First-principles data

formula	space group	case	theory	remark	result
the reaction HF* → F* + H* on Ru(0001) precovered with 3.9 CO per nm²	-	1.02 nm² cell	r2SCAN+rVV10//rev-vdW-DF2	the same calculation in rev-vdW-DF2 missed its lab check on clean surfaces' barriers; any barrier to entering the layer is left out	E<sub>TS</sub> − E(gas-phase reactant) 0.00 eV
gas-phase reaction e + IrOI → IrO + I⁺ + 2e	-	-	B2GP-PLYP-D3(BJ)//ωB97X-D3(BJ)	not checked against measurements; includes a large, rough spin-orbit shift; a ground state's spin is unsure	0 K thermochemical threshold energy 13.16 eV
MeNH2 adsorbed on bare Mo(110)	-	coverage 0.89 per nm², intact	r2SCAN+rVV10	this method missed its lab check	adsorption energy, negative when adsorption is favourable -1.40 eV
bare (111)-oriented rhodium surface	-	N atom (bonded to N and C, and to Rh of the surface) of intact adsorbed benzotriazole, surface coverage 1.01 nm⁻²	r2SCAN ΔSCF on r2SCAN+rVV10 geometries	not checked against measurements	core-level N 1s binding-energy shift (relative to N bonded to N and C in gaseous benzotriazole, after adding the adsorbate-free surface's work function) -1.50 eV; initial-state part of the N 1s shift (relative to N bonded to N and C in gaseous benzotriazole, after adding the adsorbate-free surface's work function) 2.09 eV; final-state (screening) part of the N 1s shift (relative to N bonded to N and C in gaseous benzotriazole, after adding the adsorbate-free surface's work function) -3.59 eV
monoclinic HfO2	P21/c	In on Hf's site next to a vacancy of O, charge 0, spin 1/2, on the O site with 3 Hf at a mean 2.08 Å, about C1 symmetry, nucleus: O with 2 Hf at 1.99 to 2.03 Å and 1 In at 2.21 Å, 2.21 Å from the atom with the most spin	hybrid DFT (HSE06)	this charge is never the stable one	PAW-sphere p spin population of the atom 0.061 electrons
the Σ13 (001) twist grain boundary in fcc Ir	-	-	DFT (r2SCAN)	not checked against measurements	W<sub>sep</sub> (to plain, relaxed crystal faces) 4.96 J/m²; Griffith work of fracture of the perfect crystal on the boundary planes 6.34 J/m²
baddeleyite (zirconium dioxide)	-	Zr self-interstitial, charge -1, spin 1/2, about C1 symmetry, nucleus: Zr with 6 O at 2.13 to 2.48 Å and 2 Zr at 2.63 to 2.67 Å, part of the defect, 2.67 Å from the atom with the most spin	r2SCAN on HSE06 geometries	-	net spin within the atom's Voronoi cell 0.228 electrons
γ-indium monoselenide	R3m, No. 160	N interstitial defect	r2SCAN+rVV10 with HSE06 band edges	a lower state may be missing	(0/−1) level relative to the valence band maximum 0.30 eV; (0/−1) level's depth below the conduction band minimum 0.86 eV
AlBrCl<sub>2</sub>(ads) → AlBrCl(ads) + Cl(ads) on Al-terminated Al<sub>3</sub>Ti(110)	-	-	r2SCAN+rVV10//rev-vdW-DF2	this method puts whole depositions too far uphill	ΔE<sub>rxn</sub> (species adsorbed separately) 0.20 eV
amorphous In-Ga-Zn oxide (In:Ga:Zn = 3:1:2)	-	O atom (neighbours Zn at 2.00 Å (which has 4 O), Zn at 2.05 Å (4 O), In at 2.11 Å (5 O), In at 2.20 Å (5 O); 2.52 Å from the defect) at interstitial H (charge 0; as H on metal; nearest metals Zn at 1.9 Å, In at 2.1 Å, In at 2.4 Å, Zn at 2.8 Å and In at 3.3 Å)	DFT (r2SCAN)	a learned potential made the glass; the structure isn't a minimum in HSE06; this form is never the stable one in HSE06	contact hyperfine parameter for O-17 -25.4 MHz; principal value of A(¹⁷O) with the smallest magnitude -7.2 MHz; intermediate-magnitude principal value of the ¹⁷O hyperfine tensor -7.7 MHz; largest-magnitude principal value of the ¹⁷O hyperfine tensor -61.4 MHz
the aqueous conversion of [Cr(H2O)6]²⁺ (octahedral, quintet) to [Cr(H2O)4]²⁺ (square planar, quintet)	-	balanced by liquid water	LC-ωPBE-D3(BJ)/SMD//B3LYP-D4 with no outer waters	not checked against measurements	standard Gibbs energy difference (products − reactants) at 25 °C 10.5 kJ mol⁻¹
amorphous TiO<sub>2</sub> network	-	reaction Ti-O + HF → Ti-F + H-O of one molecule with one Ti-O bond, at one 1.79 Å bond picked for a low product, with the attacked Ti bonded to 5 O, and the leaving O to 2 Ti at an angle of 138° to the bond, in the product	r2SCAN+rVV10	a learned potential made the glass; other bonds change too; the attacked bond doesn't fully break	QTAIM charge of the attacked Ti center 2.34 e; QTAIM charge of the leaving O atom -1.26 e; QTAIM charge of the molecule's F atom -0.63 e; AIM charge on the hydrogen atom being transferred 0.67 e